Computed values

formula	space group	case	functional	remark	result
CsF$_6$KTe	P312	-	r2SCAN meta-GGA	-	photon energy at which the absorption coefficient reaches 10 μm⁻¹ 4.647 eV; reflectance R at λ = 589 nm 4.696 %; refractive index n (λ = 589 nm) 1.553; extinction coefficient at 589 nm 0.000; refractive index n (λ = 193 nm) 1.344; extinction coefficient at 193 nm 0.001
Al$_2$CGa	P6$_3$/mmc	-	MACE-MPA-0 (machine-learned potential)	-	volume 14 Å³ per atom
perfluoronaphthalene (C$_{10}$F$_8$)	-	-	r2SCAN+D3(BJ)	doubtful: two programs disagree under rVV10	cell length a 9.121 Å; cell parameter along the c axis 8.733 Å
AuCd$_3$Rh$_4$	P4/mmm	-	PET-OMat-S (machine-learned potential)	-	bulk modulus B$_0$ 144 GPa
CoTa$_2$W$_2$	I4/mmm	-	r2SCAN+rVV10	not the ground state; doubtful: it includes the strain energy of another functional's geometry	formation enthalpy -0.1 eV atom⁻¹
Bi$_3$In$_3$SeTe$_5$	Cm	-	PET-OMAD-S (machine-learned potential)	-	formation enthalpy -0.2 eV atom⁻¹
F	Fmmm	-	r2SCAN+D3(BJ)	-	computed min. direct gap 2.946 eV
GaH$_6$Ru	R$\bar{3}$	-	r2SCAN meta-GGA	-	calculated density 4.607 g/cc; mean nearest-neighbour (NN) spacing 1.710 Å; cell length a 4.330 Å; cell parameter along the c axis 11.78 Å
HLi$_2$PS$_4$	P1	uniaxially strained by -3% along [100], zero transverse strain	PET-MAD-S 1.6+D3(BJ) (machine-learned potential)	-	strain energy E$_s$ 2.254 meV/atom; σ (uniaxial, tension positive) -1.365 GPa
Al$_6$As$_5$Sb	P3m1	-	r2SCAN meta-GGA	-	bulk modulus B$_0$ 71 GPa
TbOF	Cmme	-	r2SCAN meta-GGA	doubtful: the cell isn't fully relaxed	volume 12 Å³ per atom
H$_5$InRb$_2$	P4/mmm	-	DFT-LDA	-	single-crystal elastic constant C13 12.07 GPa; single-crystal elastic constant C33 63.97 GPa; single-crystal elastic constant C44 16.02 GPa; Hill-averaged Poisson ratio 0.228; longitudinal sound velocity v$_l$ (polycrystalline) 3.315 km s⁻¹; polycrystalline shear wave velocity 1.969 km s⁻¹